Calculated properties

HfTi2Pt4As4 (I-42m) was studied in PBEsol, where its Debye temperature derived from elastic moduli equals 246.6 K. Rb₂AgTlI₄ (P2/m) was studied in LDA, where its Debye temperature derived from elastic moduli equals 114.2 K. Within HSE06, SrGaTlS₄ (P4/nbm) is found to have a Debye temperature derived from elastic moduli of 222.9 K. Within PBEsol, Rh₂Sn₃Ge (Fmm2) is found to have a Debye temperature derived from elastic moduli of 302.0 K. Zr₃Au₆Fe₂Co (C2/m) was studied in PBEsol, where its Debye temperature derived from elastic moduli equals 281.4 K. Within PBEsol, Sr₃Ca₅N₄Se (Cm) is found to have a Debye temperature derived from elastic moduli of 262.2 K. Within PBEsol, Rh₂Sn₃Si (Fmm2) is found to have a Debye temperature derived from elastic moduli of 313.7 K. MgCdZn₂Te₄ (I4̄2m) was studied in PBEsol, where its Debye temperature derived from elastic moduli equals 191.9 K. Nb₃TiCN₂ (Imm2) was studied in PBEsol, where its Debye temperature derived from elastic moduli equals 655.0 K. KIrS₂ (P3̄m1) was studied in PBEsol, where its Debye temperature derived from elastic moduli equals 317.6 K. ScAlN₂ (Pmmm) was studied in r2SCAN, where its Debye temperature derived from elastic moduli equals 989.0 K. Mg₂CdHgTe₄ (I4̄) was studied in PBEsol+D3, where its Debye temperature derived from elastic moduli equals 148.6 K. SnHfSi₂O₇ (C2) was studied in MACE-MPA-0 (machine-learned potential), where its Debye temperature derived from elastic moduli equals 475.7 K. SnSi₃ (P2/m) was studied in PBEsol, where its Debye temperature derived from elastic moduli equals 399.4 K. V₂PdC (R3m) was studied in PBEsol, where its Debye temperature derived from elastic moduli equals 516.4 K. Ca2Pt3Au3Al4 (Cmmm) was studied in PET-OMAD-S (machine-learned potential), where its Debye temperature derived from elastic moduli equals 286.4 K. Within HSE06, ZnInGaZrN₄ (Pm) is found to have a Debye temperature derived from elastic moduli of 435.2 K. Within PBEsol, Rb₂CdZrO₄ (I4̄) is found to have a Debye temperature derived from elastic moduli of 196.8 K. VPd₂Cu (P4/mmm) was studied in PBEsol, where its Debye temperature derived from elastic moduli equals 397.7 K. Within r2SCAN, PbGe4SSe4 (R3m) is found to have a Debye temperature derived from elastic moduli of 218.5 K. ZrNbP₂ (R3m) was studied in PBEsol, where its Debye temperature derived from elastic moduli equals 472.6 K. Within PET-OMAD-S+D3(BJ) (machine-learned potential), MgGaAlS₃Te (P1) is found to have a Debye temperature derived from elastic moduli of 278.1 K. WMoRu₅Ag (Amm2) was studied in PBEsol, where its Debye temperature derived from elastic moduli equals 473.0 K. Within HSE06, Cs₃RbTe₂ (P4̄m2) is found to have a Debye temperature derived from elastic moduli of 97.47 K. Within PBEsol, LuRhH6 (R-3m) is found to have a Debye temperature derived from elastic moduli of 429.4 K. Within PBEsol, Ti2Si3 (Fdd2) is found to have a Debye temperature derived from elastic moduli of 544.1 K. NaCa2AsO (P4/mmm) was studied in PBEsol, where its Debye temperature derived from elastic moduli equals 467.7 K. Cs₂PuBr₆ (P3̄m1) was studied in PBEsol, where its Debye temperature derived from elastic moduli equals 101.6 K. Hf₂Pd (I4/mmm) was studied in r2SCAN, where its Debye temperature derived from elastic moduli equals 260.0 K. Within PBEsol, LaPdAs2 (R-3m) is found to have a Debye temperature derived from elastic moduli of 231.4 K. Within PBEsol, Cd2Be4S5Se (R3m) is found to have a Debye temperature derived from elastic moduli of 390.6 K. Cu3AlGa2O6 (C2/m) was studied in PBEsol, where its Debye temperature derived from elastic moduli equals 517.7 K.